DFT results

Q: What does PBEsol give for Al at an interstitial site in bixbyite In₂O₃ (space group Ia3̄, #206) (in the lowest-energy configuration along its migration path) (remark: not checked against measurements)?
A: The lowest eigenvalue of the elastic dipole tensor in charge state +3, with the Fermi level at the VBM (positive for lattice expansion) is 19.0 eV, the P_2 (principal elastic dipole components ordered P_1 ≤ P_2 ≤ P_3, positive = expansive), q = +3, E_F = E_VBM is 20.9 eV and the largest principal value of the elastic dipole tensor in charge state +3 with the Fermi level at the VBM (positive for lattice expansion) is 24.1 eV.

Task: estimate the r2SCAN-D4//ωB97X-D3(BJ) result for gaseous HOCO (name: hydroxyformyl radical) (remark: this method's mean absolute error is over its lab check's limit).
Answer: EA_adiab 1.27 eV

Q: What does PBE0-D3(BJ) on r2SCAN+rVV10 geometries give for the reaction Si-O + H2O → Si-OH + H-O of one molecule with one Si-O bond in amorphous silicon oxyfluoride (SiOF) whose F atomic fraction is 7% (represented by Si₃₆F₈O₆₈) (one bond chosen as representative, 1.62 Å long, coordination 4 O at the attacked Si and 2 Si at the leaving O, angle at that O 135°) (remark: the glass is a bond-switching model)?
A: The calculated Γ-point band gap of the cell before the molecule is introduced is 8.45 eV, the calculated reactant-state energy gap of the cell at the Gamma point (molecule alongside) is 8.05 eV, the calculated electronic gap of the cell at k = 0 in the transition state (TS) is 8.16 eV and the calculated supercell band gap at Γ in the product state is 8.38 eV.

Task: estimate the r2SCAN result for an O vacancy (charge +1; the missing O was bonded to 2 Ga and 2 Zn; nearest metals Ga at 2.2 Å, Ga at 2.3 Å, Zn at 2.4 Å, Zn at 2.6 Å and Ga at 3.5 Å) in Ga-Zn-O in the amorphous phase (Ga:Zn at. ratio 2:1) (remark: not checked against measurements; a learned potential made the glass; this form is never the stable one in HSE06).
Answer: second-moment width √M_2 of the full In, Ga and H ESR hyperfine envelope 86.6 mT, standard deviation of the full EPR spectrum due to In, Ga and H hyperfine splittings excluding the largest-contributing nucleus 2.8 mT and spin delocalization (participation ratio, fraction of the ~170-atom cell) 0.034

Q: What does r2SCAN give for an O atom (bonded to 2 Ga and 1 Zn; 2.60 Å from the defect) at an O vacancy (charge +2; the missing O was bonded to 3 In and 1 Ga; nearest metals In at 2.1 Å, Ga at 2.3 Å, In at 2.5 Å, In at 3.0 Å and Ga at 3.3 Å) in a-InGaZnO₄ (remark: not checked against measurements; a learned potential made the glass; includes a lasting rearrangement of the glass; without the cell's charged background, about 0.2 eV higher per unit of positive charge; with the core hole its sign may differ)?
A: The O 1s binding energy shift without final-state effects, relative to the O average in the defect-free film is -0.10 eV and the initial-state chemical shift of the O 1s XPS binding energy from the same atom's defect-free value is 0.23 eV.

Task: estimate the PBEsol ΔSCF on r2SCAN+rVV10 geometries result for a surface Al atom (bonded to 3 N, and to O of the adsorbate; 0.1 Å above the adsorbate-free surface's top heavy atom) beside reacted H2O (split into OH (on Al) and H (on N)) on bare AlN(10-10) (coverage 1.08 per nm²) (remark: its lab check passed, but had no case like this; its calibration, in a metal, may not carry over; other products may be lower).
Answer: Al 2p3/2 XPS peak position on a binding-energy scale zeroed at the adsorbate-free surface's vacuum level and calibrated with one measured line 77.76 eV

Task: estimate the r2SCAN result for Cr at an interstitial site in 4H-SiC (space group P6₃mc, #186).
Answer: Bader charge on Cr for defect charge state q = +3 1.17 e, Bader charge on Cr for defect charge state q = +2 0.83 e, Bader charge on Cr for defect charge state q = +1 0.45 e and Bader charge on Cr for defect charge state q = 0 0.25 e

Q: What does optB88-vdW//rev-vdW-DF2 give for the surface step SiHF(ads) → SiF(ads) + H(ads) on CsCl-structured RuSi(110) with mixed Ru/Si termination (remark: the same calculation in rev-vdW-DF2 missed its lab check)?
A: The reaction barrier measured from the adsorbed reactant is 0.75 eV.

Q: What does transition-state theory on r2SCAN+rVV10 give for MoCl5 adsorbed on a full inhibitor layer of hexanethiol (bound by HexSH → C6H13S* + ½ H2; 5.6 per nm²) on TiN(100) (clean surface) (1.78 nm² supercell) (remark: not checked against measurements; the adsorbed precursor is ionized, so this holds only at about one per cell; with estimated vibrations)?
A: The Arrhenius E_des for intact molecular desorption at 400 °C is 0.70 eV, the log₁₀ of the Arrhenius prefactor for desorption of the intact molecule, in s⁻¹, at 400 °C is 16.8, the log10 k_des (k_des in s⁻¹) for desorption of the intact molecule at 250 °C is 10.1, the log10 k_des (k_des in s⁻¹) for desorption of the intact molecule at 400 °C is 11.6 and the log10 k_des (k_des in s⁻¹) for desorption of the intact molecule at 550 °C is 12.6.

Task: estimate the RPBE result for Ga incorporated on the Si sublattice in B31 NiSi (remark: not checked against measurements).
Answer: relaxation volume ΔV_rel 3.0 Å^3, biaxial strain coefficient of the formation energy, (001) plane, tensile strain positive -13 meV/% and dE_f/dε (uniaxial stress ∥ [100], tensile ε > 0) -18 meV/%

Task: estimate the LDA result for wurtzite ZnO co-doped with Na (8.33% of cation sites) and Al (8.33% of cation sites) (zero external stress, random alloy modelled by one Zn₄₀Na₄Al₄O₄₈ SQS, no domain walls) (remark: not checked against measurements).
Answer: piezoelectric tensor element e33 1.35 C m⁻², piezoelectric tensor element e31 -0.60 C m⁻², piezoelectric tensor element e15 -0.49 C m⁻² and effective thin-film piezoelectric coefficient e31,f -1.34 C m⁻²

Q: What does LAK on r2SCAN geometries give for an O atom (bonded to 4 Zn; 3.13 Å from the defect) at an O vacancy (charge +2; the missing O was bonded to 1 In, 1 Ga and 2 Zn; nearest metals Ga at 2.0 Å, Zn at 2.1 Å, Zn at 2.6 Å, In at 2.7 Å and Zn at 3.2 Å) in amorphous In-Ga-Zn oxide (In:Ga:Zn = 1:1:4) (remark: such values missed their lab check; a learned potential made the glass; includes a lasting rearrangement of the glass)?
A: The ¹⁷O NMR quadrupolar coupling parameter C_Q is -2.37 MHz.

Q: What does r2SCAN give for an In atom (bonded to 6 O; 2.65 Å from the defect) at interstitial H (charge -1; as a hydroxyl; nearest metals In at 2.4 Å, In at 2.7 Å, In at 2.7 Å, In at 2.8 Å and In at 3.0 Å) in In-Ga-O in the amorphous phase (In:Ga at. ratio 1:2) (remark: not checked against measurements; a learned potential made the glass; it may ionize in a larger cell; metals trap two of the electrons, and in HSE06 such forms are almost never as stable as charge +1; includes a lasting rearrangement of the glass; without the cell's charged background, about 0.2 eV higher per unit of positive charge; with the core hole its sign may differ)?
A: The In 1s binding energy shift without final-state effects, relative to the In average in the defect-free film is 0.37 eV and the initial-state chemical shift of the In 1s XPS binding energy from the same atom's defect-free value is 0.01 eV.

Q: What does rev-vdW-DF2 give for atomic O adsorbed on Ru(0001) precovered with 1.3 PhEt per nm² (1.59 nm² cell, PhEt: ethylbenzene)?
A: The Bader charge on the adsorbate (net) is -0.88 e, the work function change upon adsorption, ΔΦ is 0.01 eV and the highest harmonic vibrational frequency of the adsorbate is 469 1/cm.

Q: What does r2SCAN-D4/SMD//B3LYP-D4 with no outer waters give for the aqueous conversion of [Ni(OH)3(H2O)3]⁻ (distorted octahedral, triplet) to [Ni(OH)3(H2O)2]⁻ (square pyramidal, triplet) (any H2O consumed or released counted as liquid water) (remark: not checked against measurements)?
A: The standard Gibbs energy change at 25 °C is 0.5 kJ/mol.

Task: estimate the r2SCAN result for B bound to the Al vacancy in OsAl (space group Pm3̄m, #221) (8 Os and 6 Al around the boron atom) (remark: not checked against measurements; the lone vacancy reconstructs, with one Os atom moved from its own site to a site of Al).
Answer: binding energy E_b between the vacancy and the B interstitial (zero-point vibrations omitted, positive if binding is favourable) 2.03 eV and interstitial B–vacancy binding energy including zero-point energy (positive = attractive) 2.13 eV